gaseous SiCl(NHMe) (name: chloro(methylamido)silicon) was studied in ωB97M-V without VV10//ωB97X-D3(BJ) (remark: not checked against measurements), where its mean static electronic polarizability equals 10.0 Å³. a near-interface N-Si2 dangling bond in the Si2N2O/Si(001) system (4.6 Å into the amorphous Si2N2O from interface 1, total charge 0, reaction: N-H + H′2 → N-H′ + HH′) was studied in r2SCAN+rVV10 + transition-state theory with a kT/h prefactor (remark: one path at one site in one model; more than one step, with one saddle converged; not checked against measurements), where its log10 of the zero-point-corrected forward rate per second (at 125 °C) equals -5.9, its log10 of the zero-point-corrected forward rate per second (at 400 °C) equals 2.0, its log10 of the zero-point-corrected reverse rate per second (at 125 °C) equals -5.9 and its log10 of the zero-point-corrected reverse rate per second (at 400 °C) equals 2.0. Within r2SCAN, R3m InGaZnO4 with 6.25% of the O atoms replaced by S (3.1×10²¹ cm⁻³) (crystal with Ga and Zn in separate layers, periodic array of neutral dopants, site beside 1 Ga and 3 Zn, at the undoped r2SCAN lattice, a competing form, moved to the site beside 1 Zn and 3 In, site symmetry 3m) (remark: not checked against measurements) is found to have an energy relative to the preferred form with site symmetry 3m of 0.12 eV, a mean nearest-neighbor distance of S of 2.358 Å, a shortest nearest-neighbor distance of S of 2.153 Å, a longest nearest-neighbor distance of S of 2.426 Å and a displacement of S from the lattice site of 0.23 Å. An In atom (with a share of the trapped electrons; neighbours O at 2.09, 2.11, 2.14 and 2.33 Å; nearest metal Ga at 2.63 Å; 1.98 Å from the defect) at an O vacancy holding one H (charge -1; as H on metal; the missing O was bonded to 2 In, 1 Ga and 1 Zn; nearest metals Zn at 1.7 Å, Ga at 1.7 Å, In at 2.0 Å, In at 2.3 Å and Zn at 3.2 Å) in non-crystalline InGaZnO4 formed by cooling at 3 kelvin per picosecond was studied in HSE06 ΔSCF on r2SCAN geometries (remark: not checked against measurements; a learned potential made the glass; it may ionize in a larger cell; metals trap two of the electrons, and in HSE06 such forms are almost never as stable as charge +1; without the cell's charged background, about 0.2 eV higher per unit of positive charge), where its core-level In 3d binding-energy shift (relative to its element's mean in the defect-free film) equals -0.54 eV. dried amorphous SiO2 with strained, exposed Si sites, 1.4 free OH/nm² and adsorbed SiH2I2 (coverage 0.69 per nm², intact) was studied in HSE06-D3//r2SCAN+rVV10 (remark: the same calculation in r2SCAN+rVV10 missed its lab check; one small patch, and a learned potential made the glass; the surface is metastable, as it has a lower form; at best metastable, as a reacted form is lower in r2SCAN+rVV10), where its adsorption energy (negative if bound) equals -0.92 eV. molecular O2 trapped interstitially in an amorphous In/Ga/Zn oxide, In:Ga:Zn = 3:1:1 (at a site beside a void where it rests at charge 0 as a triplet O2 molecule, with O bonded to no metal, and O bonded to no metal, Fermi level at the conduction band minimum, against O2 gas) was studied in HISS (remark: a learned potential made the glass; not checked against measurements, and a related check on crystals missed; without dispersion; one site in one model), where its formation energy (charge 0) equals 0.32 eV, its formation energy (charge -1) equals -0.59 eV and its formation energy (charge -2) equals -0.88 eV. vacancy-compensated ZrO2:Y (space group Pca21, 12.5 at.% Y on a cation basis, 3.12% of O sites empty, dopants filling neighboring cation planes ⊥ c in turn) (stress-free, Zr28Y4O62 cell) was studied in r2SCAN+rVV10 (remark: the polar phase is strongly distorted), where its mean Bader charge of Y equals 2.25 e, its mean Bader charge of Zr equals 2.68 e and its mean Bader charge of O equals -1.36 e. Within ωB97M-V//ωB97X-D3(BJ), gaseous Ga(allyl)2⁺ (cation of: bis(allyl)gallium) is found to have a ground-state spin multiplicity of 1. Within PBEsol, Ca-substituted perovskite SrTiO3 (2 Ca on Sr sites per 8 formula units) (one quasi-random cell, stress-free, space group Pmm2, pseudocubic axes a ≤ b ≤ c) (remark: not checked against measurements) is found to have a lattice constant a of 3.859 Å, a lattice constant b of 3.866 Å, a lattice constant c of 3.905 Å and a volume per formula unit of 58.25 Å³. Within one-shot HSE06 on r2SCAN+rVV10 orbitals and geometries, a free-standing (110) film of 2 cation layers cut from tetragonal (P42/nmc) ZrO2 (indexed on a 3.6 × 3.6 × 5.2 Å cell, bare, held to its symmetry) (remark: not checked against measurements) is found to have an energy of the crystal that it was cut from relative to the bulk monoclinic (P21/c) phase of 96.6 meV per cation. An N atom (in C9H24HfN3; bonded to 2 C and Hf; one of 3 alike) of the adsorbed product of the step Si-H* + Hf(NEtMe)4 → Si-Hf(NEtMe)3* + HNEtMe on Si(100)-(2×1), with one H on each dimer atom (coverage 0.85 per nm²) was studied in PBEsol ΔSCF on r2SCAN+rVV10 geometries (remark: not checked against measurements; the product may have lower forms), where its core-level N 1s binding-energy shift (relative to N bonded to 2 C and Hf in gaseous Hf(NEtMe)4) equals -0.05 eV. Within transition-state theory on r2SCAN+rVV10 (no better than guessing on published processes), the initial uptake of MoO2Br2 with no inhibitor on bare TiN(100) versus amorphous Al2O3 with 7.2 OH per nm² (precursor at 10 Pa) (remark: this method missed its lab check on sticking probabilities; first steps on ideal surfaces, not a film's selectivity; one patch of a glass that a learned potential made; the slab has a lower form; this approach missed its lab check on selectivity; uptake on TiN(100) may be too high) is found to have a log10 of the uptake rate on TiN(100) over that on Al2O3 (250 °C) of 0.0, a log10 of the uptake rate on TiN(100) over that on Al2O3 (400 °C) of 0.0 and a log10 of the uptake rate on TiN(100) over that on Al2O3 (550 °C) of 0.0. gaseous SiMe2(tBu) (name: (tert-butyl)dimethylsilicon) was studied in r2SCAN-D4//ωB97X-D3(BJ) (remark: not checked against measurements), where its vertical ionization energy equals 7.13 eV, its adiabatic ionization energy equals 6.13 eV, its vertical electron affinity equals 0.23 eV and its anion vertical detachment energy equals 1.33 eV. Within HSE06 on r2SCAN geometries, a Ga atom (bonded to 4 O; 3.09 Å from the defect) at an O vacancy (charge 0; the missing O was bonded to 3 In and 1 Zn; nearest metals Zn at 1.8 Å, In at 2.1 Å, In at 2.6 Å, In at 2.7 Å and Ga at 3.1 Å) in amorphous indium gallium zinc oxide with an atomic ratio of In:Ga:Zn = 4:2:3 (remark: such values missed their lab check; a learned potential made the glass) is found to have a quadrupole coupling C_Q of ⁷¹Ga of 22.1 MHz. Within HSE06 on r2SCAN geometries, an O atom (bonded to 3 Ga at 1.89 to 1.92 Å) in amorphous indium gallium zinc oxide with an atomic ratio of In:Ga:Zn = 2:3:1 (defect-free, quenched sample 1) (remark: such values missed their lab check; a learned potential made the glass) is found to have a quadrupole coupling C_Q of ¹⁷O of 6.03 MHz. One impact of a neutral 25 eV Ar atom on monolayer MoS2 (incident along the normal, on a line that passes 0.98 Å from S at the top and 1.12 Å from Mo 1.6 Å below the top, slab at 0 K, depths below the host's highest atom, negative above it) was studied in r2SCAN molecular dynamics (remark: one trajectory, not a mean), where its kinetic energy of the projectile (at 1.2 fs) equals 25.02 eV, its kinetic energy of the projectile (at 7.1 fs) equals 24.91 eV, its kinetic energy of the projectile (at 13.1 fs) equals 23.99 eV, its kinetic energy of the projectile (at 19.3 fs) equals 19.80 eV, its kinetic energy of the projectile (at 26.6 fs) equals 10.88 eV and its kinetic energy of the projectile (at 39.6 fs) equals 3.02 eV.